Simulation summary

Calculations on a neutral Mg-on-Ca antisite in Ca$_{4}$Mg (I4/m) (calcium-rich, 25 atoms/cell) with PBEsol yield an E$_{form}$ of 0.20 eV. With SCAN, we obtain for CdZnSi$_{2}$As$_{4}$ (I$\bar{4}$) (remark: doubtful: it includes the strain energy of another functional's geometry) a formation energy of -0.19 eV/atom. With HSE06, we obtain for Sr$_{5}$Mg (10$\bar{1}$0) (P$\bar{6}$2m) (thickness t = 6.1 Å) (remark: doubtful: it includes the strain energy of another functional's geometry) a surface energy γ of 0.39 J/m2. With SevenNet-l3i5 (machine-learned potential), we obtain for the (001) facet of potassium iododichloride (KICl$_{2}$) (C2/c) (thickness t = 4.3 Å) a surface energy γ of 0.06 J/m2. Calculations on Ti$_{6}$C$_{3}$O$_{2}$ (C2/m) with SCAN+rVV10 yield a density of states within about 0.4 eV of the Fermi energy of 0.361 states/eV per atom. With PET-MAD-S 1.6 (machine-learned potential), we obtain for V$_{3}$Ru (001) (Cmcm) (thickness t = 10.4 Å) a surface energy γ of 2.93 J/m2. Calculations on the (100) surface of AgCuAu2Sn2 (Immm) (7.9 Å film) with WC yield an E$_{vac}$ − E$_{F}$ of 4.34 eV. With PBEsol, we obtain for the (100) facet of gallium monoarsenide (GaAs) (P4$_{2}$/mnm) (thickness t = 17.3 Å) a surface energy γ of 0.44 J/m2. When GaAs (zinc-blende, F-43m) is measured, the surface energy is 0.86 J/m² ((110) face). With HSE06, we obtain for KLiMnCl$_{6}$ (11$\bar{2}$0) (P312) (thickness t = 6.2 Å) a surface energy γ of 0.12 J/m2. With r2SCAN, we obtain for Zr$_{2}$Nb$_{2}$CN$_{3}$ (11$\bar{2}$0) (R3m) (thickness t = 4.8 Å) a density of states within about 0.2 eV of the Fermi energy of 0.453 states/eV per atom. Calculations on the (001) surface of Co3PdNi (Cmcm) (6.0 Å film) with r2SCAN yield a net magnetization of 1.36 μB per atom. Calculations on a neutral Sr vacancy (10-fold site) in Sr$_{3}$AlO$_{4}$H (I4/mcm) (calculated in a cell of 36 atoms) with rVV10 (remark: doubtful: the moment doesn't fit the electron count, so bands are partly filled on this k-mesh) yield a calculated widest DOS gap near the Fermi level E$_{F}$ of 4.687 eV and a calculated E$_{gap}$ (HOMO-LUMO) of 0.000 eV. With PBEsol, we obtain for Au3Sn3Bi (R-3) a density of states within about 0.4 eV of the Fermi energy of 0.400 states/eV per atom. With HSEsol, we obtain for Ba$_{2}$TaRuO$_{6}$ (Cmmm) a density of states within about 0.4 eV of the Fermi energy of 0.055 states/eV per atom, a spin polarisation near the Fermi level of -99.75 % and a largest on-site spin moment of 0.659 μ_B. With PBEsol, we obtain for CdZn2O3 (I-4m2) a V/N of 13.1 Å^3/atom. Calculations on Ag$_{6}$ZnGa$_{5}$ (010) (C2/m) (thickness t = 8.7 Å) with PBEsol yield a calculated band gap E$_{g}$ of 0.00 eV.